First-principles data

crystal, space group, case, theory, remark, result
BaZnIn, C2/m, "(010) surface, 5.0 Å film", PBEsol, -, density of electronic states g(E) within roughly 0.2 eV on either side of the Fermi level 0.862 states/eV per atom
tetragonal AuAg2S2, "I4/mmm, tetragonal", "Se_S, 1-in-10 replacement", r2SCAN-L, -, density of electronic states g(E) within roughly 0.4 eV on either side of the Fermi level 0.229 states/eV per atom
(100) tetragonal Ta8Ni surface, "I4/mmm, tetragonal", film 9.5 angstroms in thickness, HSEsol, -, electron work function 3.8 eV
tetragonal CaMg8, "I4/mmm, tetragonal", "Li_Mg (next to 1 Ca and 11 Mg), 1-in-24 replacement", HSE06, -, ΔE_sub 0.0 eV
(10-10) hexagonal Ca3PtAl3Sn2 surface, "P-62m, hexagonal", film 18.8 angstroms in thickness, LDA, -, electron work function 3.5 eV
orthorhombic Mg2SiO4, "Cmc21, orthorhombic", "Mn_Mg (6-fold site), 1-in-12 replacement", r2SCAN+rVV10, -, net spin magnetisation per cell 5 Bohr magnetons; maximum site-projected spin moment 4.196 Bohr magnetons
rhombohedral In7PAs4Sb2, "R3m, rhombohedral", "neutral V_In (site 7 of 7), 42 atoms per supercell", BEEF-vdW, "doubtful: the moment doesn't fit the electron count, so bands are partly filled on this k-mesh", calculated energy separation between the highest filled and lowest empty states 0.000 eV
orthorhombic YbCoNiSi2, "F222, orthorhombic", -, HSE06, doubtful: it includes the strain energy of another functional's geometry, enthalpy of mixing ΔH_mix from the I4/mmm end members YbNi2Si2 and YbCo2Si2 -27.08 meV/atom
trigonal YSc2S3, "P-3m1, trigonal", "neutral V_Y, 24-atom supercell, elemental reference states", HSE06, doubtful: it includes the strain energy of another functional's geometry, E_f 0.8 eV
orthorhombic CoNiGe, "Pmc21, orthorhombic", -, PBEsol+DMFT, -, maximum long-time d-shell magnetic moment in the paramagnetic phase 0.295 Bohr magnetons; largest instantaneous d-shell magnetic moment 1.429 Bohr magnetons; quasiparticle mass renormalization 1.485
orthorhombic VPd2Ag, "Cmmm, orthorhombic", -, PBEsol, -, density of electronic states g(E) within roughly 0.4 eV on either side of the Fermi level 0.864 states/eV per atom
trigonal SrAg2Te2, "P-3m1, trigonal", -, HSE06, -, calculated smallest direct gap 1.717 eV
rhombohedral Al2MoW4, "R-3m, rhombohedral", -, HSE06, -, formation energy from the elements 0.0 eV per atom
(100) orthorhombic ZrMoO4 surface, "Cmmm, orthorhombic", film 6.7 angstroms in thickness, HISS, -, maximum site-projected spin moment 1.175 Bohr magnetons
rhombohedral ScInSe2, "R3m, rhombohedral", "P_Se (site 2 of 2), 1-in-14 replacement", LAK, -, calculated largest gap near EF 0.381 eV; calculated energy separation between the highest filled and lowest empty states 0.000 eV
monoclinic Rb2CdZn2O4, "C2/m, monoclinic", -, N12-SX, -, calculated energy gap 2.6 eV
triclinic K3H2GeNO3, "P-1, triclinic", "Sb_Ge, 1-in-4 replacement", PBEsol, -, ΔE_sub 2.6 eV
triclinic Mg5Ga4Al4, "P-1, triclinic", "neutral V_Mg (4-fold site), 26-atom supercell, elemental reference states", HSE06, doubtful: it includes the strain energy of another functional's geometry, E_f 1.2 eV
trigonal HfZr2MoN4, "P3m1, trigonal", "P_N (next to 3 Hf and 3 Mo), 1-in-16 replacement", PET-MAD-S 1.6 (machine-learned potential), -, ΔE_sub 1.9 eV
TaWAu, P4/nmm, "(100) surface, 6.6 Å film", PBEsol, -, density of electronic states g(E) within roughly 0.2 eV on either side of the Fermi level 0.771 states/eV per atom
orthorhombic Al4CO4, "Cmc21, orthorhombic", "Br_C, 1-in-6 replacement", HSE06, -, ΔE_sub 5.2 eV
monoclinic Be3Se2S, "C2/m, monoclinic", -, PET-OMat-S+D3(BJ) (machine-learned potential), -, G_VRH 24.57 GPa; E_Hill 60.68 GPa; highest Γ-point phonon frequency of the simulation cell 602.8 cm^-1; enthalpy of mixing ΔH_mix from the P-3m1 end members BeSe and BeS 2.600 meV/atom; polycrystalline Poisson's ratio ν (Hill average) 0.235
tetragonal ScPd4As2, "P42/mnm, tetragonal", -, LDA, -, density of electronic states g(E) within roughly 0.4 eV on either side of the Fermi level 0.615 states/eV per atom
Ca3Pt4Ga2, C2/m, "(001) surface, 16.9 Å film", r2SCAN, -, mean distance to the closest neighbouring atom 2.668 angstrom; film thickness measured between the outermost atomic centers 15.13 angstrom; min. internuclear distance 2.503 angstrom
Li3SbS3, R-3, "Si substituting for Sb, 1 in 4", r2SCAN, -, net spin magnetisation per cell 1 Bohr magnetons; maximum site-projected spin moment 0.266 Bohr magnetons
triclinic TiTa4Mo, "P-1, triclinic", -, PBEsol, -, mean atomic volume 17 Å³/atom
trigonal W2MoVTe8, "P3m1, trigonal", "neutral vanadium-on-W antisite (site 1 of 2), 36 atoms per supercell", r2SCAN+rVV10, -, mean outward relaxation of the nearest neighbours around the defect -0.035 angstrom; max. displacement of host atoms 0.045 angstrom
orthorhombic ZrPdSi, "Pnma, orthorhombic", "neutral V_Zr, 24-atom supercell, elemental reference states", LDA, -, E_f 4.4 eV
tetragonal BaMgBiF, "P4/nmm, tetragonal", "Ag_Mg, 1-in-8 replacement", r2SCAN, -, ΔE_sub 1.2 eV
(001) tetragonal ZrCo4P2 surface, "P42/mnm, tetragonal", film 3.5 angstroms in thickness, PET-OMat-S (machine-learned potential), -, surface energy 2.2 J/m2
orthorhombic Y2ScInN4, "Pmm2, orthorhombic", -, GW (G0W0@r2SCAN), -, calculated largest gap near EF 1.250 eV; calculated energy separation between the highest filled and lowest empty states 1.250 eV
orthorhombic CoTeI, "Pmmn, orthorhombic", "two-dimensional crystal, 3 monolayers", r2SCAN+rVV10, -, electron work function 5.3 eV